Simulation summary

1. B in place of one W atom 4.4 Å below the W(110) surface, B relaxes off the site: rev-vdW-DF2 height of the boron atom over the uppermost atoms of the pristine surface -5.04 Å, off-site relaxation distance of boron 0.82 Å, B–W nearest-neighbour distance 2.31 Å, partial charge on B from Bader analysis -0.66 e, maximal displacement magnitude among host atoms 0.07 Å
2. loss of one H atom from a ligand of adsorbed Cu(acac)2 yielding Cu(CH3C(O)CHC(CH2)O)(acac)* and H* on Cu(111), acac: acetylacetonate: rev-vdW-DF2 dTS(C-H), breaking bond 1.68 Å, transition-state imaginary-mode wavenumber with immobile slab atoms, sign dropped 1031 cm^-1, net QTAIM charge on the adsorbate in the transition state -0.99 e, ZPE correction to Ea,fwd -0.18 eV
3. oxygen interstitial (O_i) in amorphous In-Ga oxide with In:Ga = 1:2, Fermi energy at the conduction band edge, ½O2 reference, site relaxing to an O–O peroxide dimer in the 0 charge state, with Ga at 1.83 Å and In at 2.26 Å on one end, two In at 2.14 and 2.45 Å on the other: HSE06 (relaxed in HSE06) (remark: a learned potential made the glass; not checked against measurements, and a related check on crystals missed; one site in one model; includes a lasting rearrangement of the glass) formation energy of the defect in the -1 charge state 0.08 eV, formation energy of the defect in the -2 charge state -1.43 eV
4. Ga/La co-substituted wurtzite AlN with cation-site fractions of 4.17% Ga and 4.17% La, cell and ions relaxed to zero stress, single Al44Ga2La2N48 SQS cell: hybrid DFT (HSE06) static dielectric constant in the c-plane, strain-clamped 8.57, static dielectric tensor component ε33 at fixed strain 10.13